| compound | space group | functional | volume [Å³/atom] |
|---|---|---|---|
| Si2S3 | No. 148 | rev-vdW-DF2 | 20.1 |
| FeTi2Si2 | C2/m | DFT-PBEsol | 13.7 |
| Ca3Ni7Si2 | No. 166 | DFT-HSE06 | 14.8 |
| VMoMnFeAl | No. 160 | SevenNet-0 (machine-learned potential) | 12.9 |
| Cu2ZrTe3 | No. 12 | MACE-MPA-0 (machine-learned potential) | 25.8 |
| Ba2ZnSn | No. 11 | DFT-PBEsol | 36.0 |
| L12 Ni3Ge | - | PET-OMat-S (machine-learned potential) | 11.4 |
| Ca3MnGa3Ge2 | P-62m | DFT-PBEsol | 19.7 |